First-principles data

w-aluminium nitride, Mg atom occupying an Al lattice site next to a Be atom occupying an Al lattice site, charge -1, spin 1/2, about Cs symmetry, nucleus: N with 3 Al at 1.84 to 1.87 Å and 1 Mg at 2.01 Å, 3.38 Å from the atom with the most spin, mean of 2 alike by DD-PBE0 on HSE06 geometries (remark: the sign means little, as η is near 1) → C<sub>Q</sub>(¹⁴N) -0.48 MHz
wurtzite gallium mononitride (space group P6<sub>3</sub>mc, #186), F atom occupying a N lattice site next to a F atom occupying a N lattice site, charge +1, spin 1/2, about C1 symmetry, nucleus: N with 4 Ga at 1.94 to 1.95 Å, 1.95 Å from the atom with the most spin by r²SCAN on HSE06 geometries (remark: this charge is never the stable one; the sign means little, as η is near 1) → C<sub>Q</sub>(¹⁴N) 0.25 MHz